DFT results

Compound  Space group  Case  Functional  Remark  Formation energy [eV/atom]
W2Mo3S5Se5  Cm  sheet, 1 layer  r2SCAN+rVV10  -  -0.80
tetragonal ordered Sr₀.₂₅Ca₀.₇₅Mg  P4/mmm  -  DFT-PBEsol  -  -0.08
rhombohedral ScZr₂Rh₄Zn  R3̄m  -  r2SCAN+SOC  doubtful: it includes the strain energy of another functional's geometry  -0.89
rhombohedral YTi₃O₆  R3  -  DFT-r2SCAN  -  -3.25